Calculations on CsHgInF6 in #149 with MS-B86bl (remark: doubtful) yield a harmonic average of the effective mass of holes over crystal directions of 8.063 m₀.

With LDA, we obtain for BaW2Se6 in #12 (remark: doubtful) a harmonic average of the effective mass of holes over crystal directions of 0.618 m₀.

Calculations on YAlN2 in P3m1 with MGGAC yield a harmonic average of the effective mass of holes over crystal directions of 1.881 m₀.

With GFN1-xTB (tight binding), we obtain for W2MoS5Se in #8 (remark: doubtful: it relaxed to a cell whose proportions differ from the given one's by over 8%) a harmonic average of the effective mass of holes over crystal directions of 0.734 m₀.